{"compound": "Ba2Y(CO3)2F3", "space_group": "Pbcn", "system": "potassium atom occupying a barium lattice site (K_{Ba}), growth conditions most conducive to defect formation", "method": "r2SCAN with HSE06 band edges", "remark": "further charges may be stable", "formation energy in the 0 charge state with the Fermi level at the valence band maximum [eV]": 0.97, "formation energy in the -1 charge state with the Fermi level at the valence band maximum [eV]": 2.59}
{"compound": "wurtzstannite Cu2ZnSiSe4", "system": "silicon on the zinc site (Si_{Zn})", "method": "HSE06", "remark": "further charges may be stable", "zero-phonon line for electron capture in charge state +1 [eV]": 1.04, "Franck-Condon shift dFC for capture of an electron by a center of charge +1 [eV]": 0.34, "PL band maximum ħω_max for radiative capture of a CBM electron in charge state +1 [eV]": 0.69, "300 K emission peak width (FWHM) for capture of a CBM electron by the +1 charge state [eV]": 0.33}
{"compound": "(001)-oriented CuAuSn surface", "space_group": "I4/mmm", "system": "terminated by Sn over Au", "method": "r2SCAN", "surface relaxation Δz of the outer Sn atoms (relative to the slab center, outward positive) [Å]": 0.03}
{"compound": "(001)-oriented BaAgScTe3 surface", "space_group": "P21/m", "system": "terminated by Te over Te and Sc", "method": "r2SCAN+rVV10", "mean tensile surface stress (τ11 + τ22)/2 [N/m]": 1.1}
{"compound": "(100)-oriented Ti2NbBi surface", "space_group": "P4/mmm", "system": "terminated by a half-occupied layer of NbBi over 2 Ti", "method": "r2SCAN", "mean tensile surface stress (τ11 + τ22)/2 [N/m]": 1.1}
{"compound": "rutile SnO2", "system": "complex of a tin-site vacancy and a niobium atom occupying a tin lattice site (V_{Sn}–Nb_{Sn})", "method": "r2SCAN", "remark": "Nb_Sn–v_Sn can rearrange into a lower defect; v_Sn can rearrange into a lower defect", "binding energy Eb (positive means attraction) for (Nb_{Sn}–V_{Sn}) (q = -2) from Nb_{Sn} (q = +1) + V_{Sn} (q = -3) [eV]": 2.81}
{"compound": "ilmenite-type LiNbO3", "space_group": "R-3", "system": "Ti on Nb's site", "method": "HSE06", "(2+/1+) CTL above the VBM [eV]": 0.91, "(2+/1+) CTL below the CBM [eV]": 4.58, "(1+/1-) CTL above the VBM [eV]": 1.33, "(1+/1-) CTL below the CBM [eV]": 4.16}
{"compound": "Sn0.952W0.048S2", "space_group": "P-3m1", "system": "random alloy", "method": "r2SCAN+rVV10", "volume per atom [Å³/atom]": 23.0}
{"compound": "corundum Al2O3", "space_group": "R-3c", "system": "vacancy-mediated zinc diffusion on the aluminum sublattice, net charge -4", "method": "r2SCAN", "remark": "The guest and the vacancy have formal charges of one sign, so they may repel, and be kept together only by the definition", "E_mig along [1 2 -1] [eV]": 2.43, "highest solute-jump saddle-point energy Esp [eV]": 2.02, "upper bound on the 3D migration barrier [eV]": 2.51}
{"compound": "(100)-oriented TlZnPO4 surface", "space_group": "P21", "system": "terminated by Tl over O, from the bulk band edges", "method": "HSE06", "valence band maximum below the vacuum level [eV]": 7.05}
{"compound": "Y2MnO4(AsO4)", "space_group": "I-4m2", "system": "(310)-oriented surface, terminated by O over O, O, YAs and O, from the bulk band edges", "method": "HSE06", "valence band maximum below the vacuum level [eV]": 8.28}
{"compound": "PrCr2B6", "space_group": "Immm", "system": "neutral Cr vacancy, Cr-rich", "method": "r2SCAN", "defect formation energy (no ionic relaxation) [eV]": 2.88, "net magnetic moment change without the 4f contribution [μB]": 1.4}
{"compound": "Ba5Si2N6", "space_group": "P212121", "system": "nitrogen on the silicon site (N_{Si}), Wyckoff 4a, (x, y, z) = (0.19, 0.38, 0.15), μi fixed by the compound's decomposition products", "method": "r2SCAN with HSE06 band edges", "formation energy in the +1 charge state with the Fermi level at the valence band maximum [eV]": 1.78, "formation energy in the 0 charge state with the Fermi level at the valence band maximum [eV]": 3.38, "formation energy in the -1 charge state with the Fermi level at the valence band maximum [eV]": 4.46, "formation energy in the -2 charge state with the Fermi level at the valence band maximum [eV]": 6.95, "formation energy in the -3 charge state with the Fermi level at the valence band maximum [eV]": 8.90}
{"compound": "CaVxTi1−xO3 (x = 0.875)", "space_group": "Pnma", "system": "randomly substituted solid solution", "method": "r2SCAN+U", "mean nearest-neighbor V–O bond distance [Å]": 1.93, "mean nearest-neighbor Ti–O bond distance [Å]": 1.95}
{"compound": "YSc3O6", "space_group": "Ia-3", "system": "chlorine atom occupying an oxygen lattice site (Cl_{O})", "method": "HSE06", "remark": "further charges may be stable", "(1+/0) CTL above the VBM [eV]": 4.86, "(1+/0) CTL below the CBM [eV]": 0.57}
{"compound": "chalcopyrite GaAlP2", "system": "phosphorus on the aluminum site (P_{Al})", "method": "r2SCAN with HSE06 band edges", "unpaired electron count at charge +2": 0.00, "unpaired electron count at charge +1": 1, "unpaired electron count at charge 0": 0.00, "unpaired electron count at charge -1": 1}